First-principles data

Calculations on the reaction [C5H7O2]* + Mo(CO)6 → [C5H7O2]Mo(CO)5* + CO at a full inhibitor layer of acetylacetone (enol) (bound by Hacac → C5H7O2* + ½ H2; 3.4 per nm²), less one molecule per cell, on TiN(100) (clean surface) (1.78 nm² cell) with r2SCAN+rVV10 (remark: not checked against measurements; from a constrained structure, not a true saddle) yield an energy of the transition state with respect to the separated reactants of 1.76 eV and an energy barrier with respect to the adsorbed state of 2.19 eV.
With transition-state theory on rev-vdW-DF2//r2SCAN+rVV10, we obtain for the reaction Ru(dmpd)2 → Ru(dmpd)* + dmpd* (Ru(dmpd)2 = bis(2,4-dimethylpentadienyl)ruthenium) at a full inhibitor layer of aniline (bound by aniline → C6H6N* + ½ H2; 5.4 per nm²), less one molecule per cell, on bare copper(111) (1.48 nm² cell, gas at 10 Pa) (remark: not checked against measurements; a surface atom is drawn up, over an unknown barrier; from a constrained structure, not a true saddle; the final products' energy is unknown; the inhibitors move aside, over an unknown barrier; with estimated vibrations) a log10 of the site-normalised net rate (s⁻¹) at 150 °C, parallel reactions not considered of -35.1, a log10 of the site-normalised net rate (s⁻¹) at 250 °C, parallel reactions not considered of -28.5 and a log10 of the site-normalised net rate (s⁻¹) at 350 °C, parallel reactions not considered of -24.1.
Calculations on the reaction [C5H5N]* + Ru(tmm)(CO)3 → [C5H5N]Ru(tmm)(CO)2* + CO (Ru(tmm)(CO)3 = tricarbonyl(trimethylenemethane)ruthenium) at a full inhibitor layer of pyridine (bound by pyridine → C5H4N* + H*; 2.0 per nm²), less one molecule per cell, on OH-terminated a-MoO3 (4.1 OH/nm²) as a model for molybdenum native oxide (1.46 nm² cell) with optB88-vdW//r2SCAN+rVV10 (remark: not checked against measurements; one patch of a glass that a learned potential made) yield an adsorbed-product state energy with respect to the isolated reactants of 1.03 eV.
Calculations on the reaction O-H* + MoCl5 → O-MoCl4* + HCl on α-cristobalite SiO2(101) with 4.9 single silanols per nm² (1.63 nm² cell, gas at 10 Pa) with transition-state theory on HSE06-D3(BJ)//r2SCAN+rVV10 (remark: r2SCAN+rVV10 missed its lab check on sticking probabilities; a lower path may exist; a proton moves first, over the path's highest saddle) yield a log10 of the fraction of impinging molecules that react at 250 °C of -1.5.
With transition-state theory on ωB97M-V//r2SCAN+rVV10, we obtain for the reaction O-H* + ZnEt2 → O-ZnEt* + C2H6 (ZnEt2 = diethylzinc) on amorphous HfO2 with 6.7×10¹⁴ OH/cm² (1.19 nm² cell, gas at 10 Pa) (remark: not checked against measurements; one patch of a glass that a learned potential made) an Arrhenius-form activation energy for release of the gaseous product from the surface at 250 °C of 0.22 eV and a log10 of the rate coefficient for desorption of the gaseous product in s⁻¹ at 250 °C of 12.5.
With transition-state theory on optB88-vdW//r2SCAN+rVV10, we obtain for the reaction Si(OH)(OtBu)3 → Si(OtBu)3* + OH* (Si(OH)(OtBu)3 = tris(tert-butoxy)(hydroxy)silane) at a full inhibitor layer of butanethiol (bound by BuSH → C4H9S* + ½ H2; 5.9 per nm²) on bare molybdenum(110) (1.54 nm² cell, gas at 10 Pa) (remark: not checked against measurements; a structure isn't fully relaxed; a surface atom is drawn up, over an unknown barrier; from a constrained structure, not a true saddle; with estimated vibrations) a lg(k/s⁻¹) for the reaction starting from the adsorbed state, 250 °C of -75.3.
Calculations on the reaction O-H* + MoO2Cl2 → O-MoO2Cl* + HCl at a full inhibitor layer of butylphosphonic acid (bound by BuPO3H2 + OH* → PC4H10O3* + H2O; 1.4 per nm²) on amorphous WO3 with 4.1 OH per nm² (a model of tungsten's native oxide) (1.46 nm² cell, gas at 10 Pa) with transition-state theory on ωB97M-V//r2SCAN+rVV10 (remark: not checked against measurements; an unconfirmed saddle; one patch of a glass that a learned potential made; with estimated vibrations) yield a kB T² d ln k/dT for the reaction from the adsorbed state at 400 °C of 0.55 eV, a lg(k/s⁻¹) for the reaction starting from the adsorbed state, 400 °C of 9.1, a base-10 logarithm of the reverse rate coefficient in s⁻¹ at 400 °C of 10.4 and a log10 of the fraction of impinging molecules that react at 400 °C of -4.5.
Calculations on the reaction MoO2Cl2 → MoOCl2* + O* at a full inhibitor layer of aniline (bound by aniline → C6H6N* + ½ H2; 3.0 per nm²) on bare Rh(111) (0.99 nm² cell, gas at 10 Pa) with transition-state theory on optB88-vdW//r2SCAN+rVV10 (remark: not checked against measurements; an unconfirmed saddle; its electronic state is in doubt; r2SCAN+rVV10's magnetism here may be an artefact; the product can fall back, so it assumes a further step that takes 1 s; with estimated vibrations) yield a log10 of the site-normalised net rate (s⁻¹) at 250 °C, parallel reactions not considered of -12.0, a log10 of the site-normalised net rate (s⁻¹) at 400 °C, parallel reactions not considered of -12.3 and a log10 of the site-normalised net rate (s⁻¹) at 550 °C, parallel reactions not considered of -12.4.